DFT results

formula & case & functional & result \\
\hline
the second transition state in the aqueous cleavage of the Zr-O bond of Zr(OH)3-OZr(OH)3 (a cluster model of ZrO2) by H3PO4 & 3 further explicit waters, etchant at 1 mol/L, a path on which the metal first binds the new group; at this point: H transfer & B3LYP-D4/C-PCM & Zr-O distance (bond to the leaving group) 2.137 Å; magnitude of the imaginary frequency 951 cm-1 \\
gallium(III) phosphide (GaP) & Ga_i, total spin moment of 0 μB in the +3 charge state and 1 μB in the +2 charge state & HSE06 hybrid DFT & transition level above valence band (+3/+2) 0.27 eV; transition level below conduction band (+3/+2) 1.99 eV \\